First-principles data

r2SCAN+U gives the (010) surface of NaDyTi2O6 in Pmn21 (remark: 4f levels left out) an ionization energy of 6.9 eV.

r2SCAN predicts that the (101) copper metavanadate surface in P-1 has an ionization energy of 7.4 eV.

r2SCAN gives the (121) NbNiSr2O6 surface in I4/m an ionization energy of 5.2 eV.

r2SCAN gives the (001) orthorhombic dicalcium germanide surface an ionization energy of 2.7 eV.

r2SCAN predicts that the (101) magnesium cobalt hydride surface in P4/nmm (without spin polarization) has an ionization energy of 3.2 eV.

r2SCAN+rVV10 gives the (110) YRbCs2Br6 surface in Fm-3m an ionization energy of 6.4 eV.

r2SCAN predicts that the (010) AlGa2N3 surface in Imm2 has an ionization energy of 6.0 eV.

r2SCAN predicts that the (21-34) surface of Ca3MoO6 in R-3 has an ionization energy of 4.6 eV.